First-principles data

Task: estimate the HISS result for Pd_{Si} in AlB2-type yttrium disilicide (substituted fraction x = 1/16).
Answer: density of states within about 0.4 eV of the Fermi level 0.361 states/eV per atom